Simulation summary

formula  case  method  remark  result
amorphous SiO$_{2}$ with 4.1 OH/nm²  reaction O-[C3H9Si]* + AlEt3 → O-AlEt2* + [C3H9Si]Et (AlEt3 = triethylaluminium) at a full inhibitor layer of (dimethylamino)trimethylsilane (bound by SiMe3(NMe2) + H* → SiC3H9* + C2H7N; 2.8 per nm²), less one molecule per cell,, 1.45 nm² cell, gas at 10 Pa  transition-state theory on rev-vdW-DF2//r2SCAN+rVV10  not checked against measurements; one patch of a glass that a learned potential made; the slab has a lower form; with estimated vibrations  log10 of the net rate per site in s⁻¹ at 150 °C, for this reaction in the absence of competing ones -20.4; log10 of the net rate per site in s⁻¹ at 250 °C, for this reaction in the absence of competing ones -16.9; log10 of the net rate per site in s⁻¹ at 350 °C, for this reaction in the absence of competing ones -14.6
bare (110) face of tungsten  reaction Hf(NMe2)4 → Hf(NMe2)3* + NMe2* (Hf(NMe2)4 = tetrakis(dimethylamido)hafnium) at a full inhibitor layer of butanethiol (bound by BuSH → C4H9* + S* + ½ H2; 2.7 per nm²), less one molecule per cell,, 1.48 nm² cell, gas at 10 Pa  transition-state theory on r2SCAN+rVV10  not checked against measurements; the product can fall back, so it assumes a further step that takes 1 s; with estimated vibrations  log10 of the net rate per site in s⁻¹ at 150 °C, for this reaction in the absence of competing ones -0.8; log10 of the net rate per site in s⁻¹ at 250 °C, for this reaction in the absence of competing ones -4.4; log10 of the net rate per site in s⁻¹ at 350 °C, for this reaction in the absence of competing ones -6.8
β-Si3N4(0001) with 6.0 OH and 6.0 NH per nm²  reaction O-H* + Hf(NMe2)4 → O-Hf(NMe2)3* + HNMe2 (Hf(NMe2)4 = tetrakis(dimethylamido)hafnium) at a full inhibitor layer of (dimethylamino)trimethylsilane (bound by SiMe3(NMe2) + H* → SiC3H9* + C2H7N; 2.0 per nm²), less one molecule per cell,, 1.50 nm² cell, gas at 10 Pa  transition-state theory on optB88-vdW//r2SCAN+rVV10  not checked against measurements; from a constrained structure, not a true saddle; the slab has a lower form; with estimated vibrations  log10 of the net rate per site in s⁻¹ at 150 °C, for this reaction in the absence of competing ones 4.1; log10 of the net rate per site in s⁻¹ at 250 °C, for this reaction in the absence of competing ones 4.1; log10 of the net rate per site in s⁻¹ at 350 °C, for this reaction in the absence of competing ones 4.0
amorphous Al$_{2}$O$_{3}$ with 7.2 OH/nm²  reaction [C6H5N]H* + AlMe2(OiPr) → [C6H5N]AlMe(OiPr)* + CH4 (AlMe2(OiPr) = isopropoxodimethylaluminium) at a full inhibitor layer of aniline (bound by aniline + OH* → C6H6N* + H2O; 4.5 per nm²), less one molecule per cell,, 1.11 nm² cell, gas at 10 Pa  transition-state theory on rev-vdW-DF2//r2SCAN+rVV10  not checked against measurements; one patch of a glass that a learned potential made; the slab has a lower form; with estimated vibrations  log10 of the net rate per site in s⁻¹ at 150 °C, for this reaction in the absence of competing ones -7.8; log10 of the net rate per site in s⁻¹ at 250 °C, for this reaction in the absence of competing ones -7.5; log10 of the net rate per site in s⁻¹ at 350 °C, for this reaction in the absence of competing ones -7.2
bare (0001) face of ruthenium  reaction Hf(NEtMe)4 → C12H31HfN4* + H* (by C-H scission; Hf(NEtMe)4 = tetrakis(ethylmethylamido)hafnium) at a full inhibitor layer of trimethoxy(propyl)silane (bound by Si(nPr)(OMe)3 → SiC6H15O3* + ½ H2; 1.9 per nm²), 1.57 nm² cell, gas at 10 Pa  transition-state theory on r2SCAN+rVV10  not checked against measurements; an unconfirmed saddle; assumes that the H is carried off; the inhibitors move aside, over an unknown barrier; with estimated vibrations  log10 of the net rate per site in s⁻¹ at 150 °C, for this reaction in the absence of competing ones -7.6; log10 of the net rate per site in s⁻¹ at 250 °C, for this reaction in the absence of competing ones -7.5; log10 of the net rate per site in s⁻¹ at 350 °C, for this reaction in the absence of competing ones -7.4
amorphous HfO$_{2}$ with 6.7 OH/nm²  reaction [C4H9S]* + Hf(NMe2)4 → NMe2* + [C4H9S]Hf(NMe2)3 (Hf(NMe2)4 = tetrakis(dimethylamido)hafnium) at a full inhibitor layer of butanethiol (bound by BuSH + OH* → C4H9S* + H2O; 3.3 per nm²), less one molecule per cell,, 1.19 nm² cell, gas at 10 Pa  transition-state theory on optB88-vdW//r2SCAN+rVV10  not checked against measurements; from a constrained structure, not a true saddle; in the adsorbed product the ligand only bridges to the surface; one patch of a glass that a learned potential made; other bonds change too; the products lie above the transition state; the top may be a constrained point on the way into the layer; with estimated vibrations  log10 of the net rate per site in s⁻¹ at 150 °C, for this reaction in the absence of competing ones -1.5; log10 of the net rate per site in s⁻¹ at 250 °C, for this reaction in the absence of competing ones -0.6; log10 of the net rate per site in s⁻¹ at 350 °C, for this reaction in the absence of competing ones -0.2
bare (111) face of copper  reaction HBpin → B(pin)* + H* (HBpin = pinacolborane), 0.88 nm² cell, gas at 10 Pa  transition-state theory on r2SCAN+rVV10  this method missed its lab check on sticking probabilities; assumes that the H is carried off  log10 of the net rate per site in s⁻¹ at 150 °C, for this reaction in the absence of competing ones 4.3; log10 of the net rate per site in s⁻¹ at 250 °C, for this reaction in the absence of competing ones 4.1; log10 of the net rate per site in s⁻¹ at 350 °C, for this reaction in the absence of competing ones 3.8; log10 of the net rate per site in s⁻¹ at 450 °C, for this reaction in the absence of competing ones 3.5